First-principles data

the gas-phase protolysis Pt(MeCp)(CH3)3 + CH3OH → Pt(CH3O)(MeCp)(CH3)2 + CH4; ωB97M-V//ωB97X-D3(BJ); Eckart tunnelling correction κ for the highest-energy TS at 100 °C 4; Eckart tunnelling correction κ for the highest-energy TS at 200 °C 2.2; Eckart tunnelling correction κ for the highest-energy TS at 300 °C 1.7; Eckart tunnelling correction κ for the highest-energy TS at 400 °C 1.4
α-quartz silica (P3_221), C substitutional on Si neighboring a C substitutional on Si, charge +1, spin 1/2, about C1 symmetry, nucleus: O with 2 Si at 1.60 to 1.61 Å, 2.6 Å from the atom with the most spin; r2SCAN on HSE06 geometries (remark: in a test radical the isotropic part was over 25% off the all-electron value); isotropic part of the ¹⁷O hyperfine tensor -10.3 MHz; ¹⁷O anisotropic HFCC A_aniso (A∥ = A_iso + 2A_aniso) -4.05 MHz
loss of one H atom from adsorbed CH3CHC(O)CHCCHC to the Ru(0001) surface, leaving CH2CHC(O)CHCCHC* and H*; RPBE//rev-vdW-DF2 (remark: not checked against measurements); ΔE of reaction with adsorbates at infinite separation -0.35 eV
Ni adatom on freestanding monolayer 1T-PtS2; HSE06 (remark: the same atoms are lower as another defect; such sites, shapes and spins missed their lab check); d_min(Ni–S) in charge state -1 2.20 Å; Ni height above the top atomic layer in charge state -1 0.40 Å; atomic charge of Ni by Bader partitioning, total charge -1 0.56 e
bare Mo(110), Mo(CO)6 adsorbed on a full inhibitor layer of hexanethiol (bound by HexSH → C6H13* + S* + ½ H2; 2.6 per nm²), less one molecule per cell,, 1.54 nm² cell, gas at 10 Pa; transition-state theory on optB88-vdW//r2SCAN+rVV10 (remark: not checked against measurements; the adsorbed molecule has taken so much charge that it has all but reacted; with estimated vibrations); lg θ_eq for molecular adsorption at 250 °C, with no reactions considered 0.0
amorphous Si3N4 with 4.3×10¹⁴ cm⁻² NH2 and 4.3×10¹⁴ cm⁻² NH, (diethylamino)trimethylsilane adsorbed, 1.16 nm² surface unit cell, gas-phase pressure of 10 Pa; transition-state theory on r2SCAN+rVV10 (remark: not checked against measurements; one patch of a glass that a learned potential made; the slab has a lower form); lg θ_eq for molecular adsorption at 250 °C, with no reactions considered -7.1
a shorted capacitor of tetragonal (P4mm) PbZr0.5Ti0.5O3 (001) between O-ended RuO2(101) electrodes, 11 cation planes thick, ending in PbO, ordered alloy, rutile RuO2 strained to fit the film, single domain; r2SCAN+rVV10 (remark: not checked against measurements; the electrode is strained by up to 5.5%; an interface reacted); out-of-plane polarisation at the film centre normalised to the bulk value 88 %
a-InGaZnO4 with OH coverage of 6.9 nm⁻², Cl atom (bonded to B; accepting 2 H bonds from O) of intact adsorbed BCl3, 0.86 nm⁻² coverage; r2SCAN ΔSCF on r2SCAN+rVV10 geometries (remark: its lab check passed, but had no case like this; one small patch, and a learned potential made the glass; the surface is metastable, as it has a lower form; a bond of the surface opens); Cl 2p3/2 binding energy (referenced to the vacuum level of the adsorbate-free surface, calibrated to one measured line) 204.11 eV